r2SCAN+D3(BJ) run on C10Cl4N4S4 (space group P21/c) finished: mean distance from the Cl site to its first shell of neighbours = 1.698 Å
r2SCAN+D3(BJ) run on hexachlorobenzene (C6Cl6) finished: mean distance from the Cl site to its first shell of neighbours = 1.709 Å